KBH4 (P42/nmc), (100) surface, 7.0 Å film by DFT-PBEsol -> electron affinity 1.14 eV